Computed values

Task: estimate the r²SCAN+rVV10 result for TiTeSe (P2/m).
Answer: average interband ε₂ between 800 and 2500 nm 18

Task: estimate the r2SCAN result for tetragonal ordered CaMg0.5Zn0.5 (P4/mmm, tetragonal).
Answer: L* (CIELAB colour) 81, color coordinate a* 1, CIE b* -1 and CIELAB chroma C* 2

Q: What does r2SCAN give for orthorhombic Ag2CdF4 (Cmmm, orthorhombic)?
A: The c-axis hole effective mass is 1.1 m_e, the effective mass of holes in the a direction is 1.2 m_e and the b-axis hole mass m_h,b is 22 m_e.

Task: estimate the r2SCAN result for tetragonal MnPt5 (P4/mmm, tetragonal).
Answer: calculated SOC-corrected band gap 0.00 eV

Task: estimate the r2SCAN result for tetragonal Y2Au3Al4Ge (P-4m2, tetragonal).
Answer: ΔH_f -0.71 eV atom⁻¹

Q: What does r²SCAN+rVV10 give for monoclinic Ba2AcNpS6 (P21/c, monoclinic)?
A: The ΔH_f is -2.14 eV atom⁻¹.

Q: What does r2SCAN give for hexagonal Mn3Ge (P63/mmc, hexagonal)?
A: The interband contribution to ε_2 at 0.5 eV is 57, the interband contribution to ε_2 at 0.75 eV is 45, the interband contribution to ε_2 at 1 eV is 38, the interband contribution to ε_2 at 1.25 eV is 28, the interband contribution to ε_2 at 1.5 eV is 25 and the interband contribution to ε_2 at 2 eV is 18.

Task: estimate the r2SCAN result for Na4Be(NH2)6 (Fdd2).
Answer: volume per atom 9.1 Å3/atom

Q: What does r²SCAN+rVV10 give for monoclinic K3Pm2DySe6 (C2/m, monoclinic)?
A: The volume per atom is 29.5 Å3/atom.

Q: What does r²SCAN+rVV10 give for tetragonal Ba2Ag3SnBi4 (P-4m2, tetragonal)?
A: The EFG V_zz (Ba) is 0.47 ×10²¹ V/m², the asymmetry parameter of the electric field gradient at Ba is 0.68, the size of the Ba NMR quadrupolar coupling C_Q is 2.68 MHz, the highest Ba NQR frequency is 1.44 MHz, the EFG V_zz (Sn) is -19.0 ×10²¹ V/m² and the asymmetry parameter of the electric field gradient at Sn is 0.00.

Q: What does r²SCAN shifted to the HSE06 gap give for monoclinic CmTaO4 (P2/c, monoclinic)?
A: The static index of refraction (electronic only) is 2.08, the ε_inf is 4.32, the refractive index at a wavelength of 589 nm is 2.12, the static electronic birefringence is 0.116, the double refraction for 589 nm light is 0.127 and the Abbe number is 42.

Q: What does r2SCAN give for monoclinic Pt3Ge2Si2 (C2/m, monoclinic)?
A: The mean Pt Bader volume is 21.0 Å3, the mean Ge Bader volume is 15.2 Å3 and the mean Si Bader volume is 11.5 Å3.

Task: estimate the r2SCAN result for cubic Zr4Ru7As6 (Im-3m, cubic).
Answer: size of the As NMR quadrupolar coupling C_Q 13.8 MHz and highest As NQR frequency 6.88 MHz

Task: estimate the r²SCAN+rVV10 result for tetragonal Eu4Sb2O (I4/mmm, tetragonal).
Answer: mean Eu Bader volume 21.5 Å3, mean Sb Bader volume 48.0 Å3 and mean O Bader volume 13.9 Å3

Task: estimate the r2SCAN result for orthorhombic HfZnSi (Pnma, orthorhombic).
Answer: DOS(E_F) 0.15 per eV per atom

Task: estimate the r2SCAN result for tetragonal ScZrIr6 (P4/mmm, tetragonal).
Answer: average Sc Bader charge 1.64 e, average Zr Bader charge 1.85 e and average Ir Bader charge -0.58 e

Task: estimate the r2SCAN result for monoclinic RbLiPbO3 (P21/m, monoclinic).
Answer: volume per atom 15.9 Å3/atom

Task: estimate the r2SCAN result for monoclinic Sr2Ga2Al (C2/m, monoclinic).
Answer: Drude plasma energy ħΩ_p 2.62 eV, r.m.s. Fermi speed 3.85 ×10⁵ m/s, bulk resistivity × electron mean free path 29.7 ×10⁻¹⁶ Ω m², ω_p,min 1.61 eV, ħω_p (max) 3.39 eV and resistivity × MFP along the best axis 17.3 ×10⁻¹⁶ Ω m²

Task: estimate the r2SCAN result for LaNi2SbAs (P4/nmm).
Answer: volume per atom 18.7 Å3/atom

Task: estimate the r2SCAN result for CeCo2GeN (Cmcm).
Answer: EFG V_zz (Co) -0.78 ×10²¹ V/m², asymmetry parameter of the electric field gradient at Co 0.63, size of the Co NMR quadrupolar coupling C_Q 7.89 MHz, highest Co NQR frequency 1.62 MHz, EFG V_zz (Ge) 2.81 ×10²¹ V/m² and asymmetry parameter of the electric field gradient at Ge 0.17

Q: What does r2SCAN give for cubic ScNbW4 (F-43m, cubic)?
A: The EFG V_zz (Sc) is 0.00 ×10²¹ V/m², the EFG V_zz (Nb) is 0.00 ×10²¹ V/m², the EFG V_zz (W) is -14.2 ×10²¹ V/m² and the asymmetry parameter of the electric field gradient at W is 0.00.

Task: estimate the r²SCAN+rVV10 shifted to the HSE06 gap result for trigonal KNaOsBr6 (P-31c, trigonal).
Answer: static index of refraction (electronic only) 2.01, ε_inf 4.02, refractive index at a wavelength of 589 nm 1.92, static electronic birefringence 0.051, double refraction for 589 nm light 0.274 and direct absorption edge (α = 1 μm⁻¹) 1.54 eV

Q: What does r²SCAN+rVV10 give for nevskite (bismuth monoselenide) (P-3m1, trigonal)?
A: The elastic stiffness constant C11 is 79.7 GPa, the elastic stiffness constant C12 is 29.8 GPa, the elastic stiffness constant C13 is 24.1 GPa, the elastic stiffness constant C33 is 35.8 GPa, the elastic stiffness constant C44 is 21.4 GPa and the elastic stiffness constant C14 is 11.6 GPa.

Task: estimate the r2SCAN result for Ce2SnS5 (Pbam).
Answer: density 5.22 g/cm³

Task: estimate the r2SCAN result for Pa4AmO10 (R-3m).
Answer: total DOS at the Fermi energy calculated with SOC 0.78 per eV per atom

Task: estimate the r2SCAN result for triclinic KHgPd2F8 (P-1, triclinic).
Answer: DOS(E_F) 0.19 per eV per atom

Task: estimate the r²SCAN+rVV10 result for Cs2CaIBr3 (Immm).
Answer: closest Ca–Br contact distance 2.82 angstrom, closest Ca–I contact distance 3.01 angstrom and closest Cs–Br contact distance 3.52 angstrom

Q: What does r2SCAN give for tetragonal Ta3Mn2Rh (P4/mmm, tetragonal)?
A: The volume-normalised absorption cross-section of a small spherical particle in water over 400–700 nm is 8.7 μm²/μm³ and the volume-normalised absorption cross-section of a small spherical particle in water over 700–1350 nm is 4.3 μm²/μm³.

Task: estimate the r²SCAN+U result for triclinic BaMn3Ti18O38 (P-1, triclinic).
Answer: elastic stiffness constant C45 -5.0 GPa, elastic stiffness constant C46 -3.4 GPa and elastic stiffness constant C56 -8.8 GPa

Q: What does r²SCAN+rVV10 give for tetragonal La4SnSb2Te (I-4m2, tetragonal)?
A: The L* (CIELAB colour) is 66, the color coordinate a* is 1, the CIE b* is 0.00 and the CIELAB chroma C* is 1.

Q: What does r2SCAN give for rhombohedral LaNiRhGa (R3m, rhombohedral)?
A: The L* (CIELAB colour) is 81, the color coordinate a* is -3, the CIE b* is 6 and the CIELAB chroma C* is 7.

Q: What does r²SCAN+rVV10 give for triclinic PdTeSe3 (P-1, triclinic)?
A: The mean Pd Bader volume is 17.4 Å3, the mean Te Bader volume is 36.0 Å3 and the mean Se Bader volume is 26.9 Å3.